Formula	Symmetry	System	Functional	Remark	Calculated Eg [eV]	experiment
BiSbO3	Pna21	-3% uniaxial strain along [100]	HSE06 hybrid DFT	-	3.46	-
MgCu2In2S5	Cm	+4.5% biaxial strain in the (010) plane, other dimensions held	HSE03	-	0.82	-
Cd2Hg2SeS2Te	Pm	-2% uniaxial strain along [010]	HSE06 hybrid DFT	-	0.21	-
AlB2PAs2	No. 44	external pressure of 15 GPa	r²SCAN50	-	3.14	-
V8SiGe3	No. 89	-	DFT (PBEsol)	-	0.00	-
CaAg2SeTe	No. 156	-	HSE06 hybrid DFT	-	1.23	-
Pb2SnZnSe4	No. 6	-	HSE06 hybrid DFT	-	1.64	-
Mg5S4Te	No. 119	-	HISS	-	2.89	-
PdNO2Br6	No. 65	external pressure of 1.5 GPa	PBEsol+DMFT	-	0.00	-
Ta2MoIr	No. 225	using the Ta2NbIr cell parameters	r2SCAN meta-GGA	-	0.00	-
MgSn2Se3	No. 164	-	HSE06 hybrid DFT	-	0.26	-
CsBi2F7	Cmmm	at 2.5 GPa	DFT (PBEsol)	-	3.67	-
Hf2CuAl	No. 38	-	HSE06 hybrid DFT	-	0.00	-
L12 Fe3Pt	Pm-3m	-1.2% biaxial strain in the (110) plane	r²SCAN+rVV10	-	0.00	-
Nb2WTiC4	No. 156	-	DFT (PBEsol)	-	0.00	-
Co2FeSi	No. 225	(001) biaxial strain, ε∥ = +2.25%, ε⊥ = 0	HSE06 hybrid DFT	-	0.00	-
RePt5	No. 65	-	vdW-DF	-	0.00	-
MgZn2Cd4O7	No. 44	-	r2SCAN meta-GGA	-	0.56	-
A15 Nb3Si	-	uniaxially strained by +1% along [110], zero transverse strain	DFT-LDA	-	0.00	unstrained Nb3Si (A15, Pm-3n): band gap 0 eV (a metal, no gap)
TiGaTa2C4	No. 10	-	HSEsol	-	0.00	-
Sc2SiGeSe6	No. 146	-	r²SCANh	-	1.99	-
Ga2Al3P5	I-4m2	at 3 GPa	r2SCAN meta-GGA	-	1.80	-
SbNTe	No. 14	under biaxial strain of +3% in the (001) plane	GW (G₀W₀@r²SCAN)	-	1.63	-
InGa3Te2S2	P3m1	at 3 GPa	vdW-DF3-opt1	-	0.00	-
TiPtCoAl	F-43m	-	WC	not the ground state	0.00	-
Hf2Ta2CN3	No. 156	using the Hf2Zr2CN3 cell parameters	HSE06 hybrid DFT	-	0.00	-
CaScS2	No. 194	-	LDA+SOC	-	0.00	-
RhAlI6	No. 5	-	r2SCAN meta-GGA	-	1.52	-
L12 CrPt3	No. 221	-	PBEsol+SOC	-	0.00	-
W3Te4	P63/m	-	DFT (PBEsol)	-	0.00	-
Li2CuNi5	No. 139	-	PBEsol+DMFT	-	0.00	-
B2CSe	No. 122	using the B2CS cell parameters	mTASK	-	1.35	-